Calculated properties

Within RPBE//rev-vdW-DF2, the elementary step WO2Cl* + * → WOCl* + O* on tetragonal WSi2(112) with Si termination (remark: the saddle has no imaginary mode on a rigid slab) is found to have an activation barrier relative to the adsorbed reactant of 1.24 eV.
the surface reaction (CH3)3CNH2(a) → (CH3)3CNH(a) + H(a) on the N termination of ε-TaN(10-11) was studied in optB88-vdW//rev-vdW-DF2 (remark: the same calculation in rev-vdW-DF2 missed its lab check), where its activation barrier relative to the adsorbed reactant equals 0.85 eV and its Ea,app (from the gas-phase reactant) equals -1.22 eV.